We ran rVV10 on monoclinic C4Te6 [P21/c] and found that its theoretical density is 4.913 g cm⁻³, its average nearest-neighbor distance is 1.936 Å, its a-axis lattice constant is 6.885 Å, its length of lattice vector b is 7.235 Å, its lattice parameter c is 11.39 Å and its conventional unit cell angle β is 104.2 °.
We ran DFT (r2SCAN) on kesterite CdCu2Se4Sn [I-4] and found that its theoretical density is 5.690 g cm⁻³, its average nearest-neighbor distance is 2.467 Å, its a-axis lattice constant is 5.802 Å, its lattice parameter c is 11.69 Å and its average Cd-site bond length (4 nearest neighbors) is 2.654 Å. Experiment gives CdCu2Se4Sn (tetragonal, I-42m) a density of 5.75 g/cm³ (experimental density).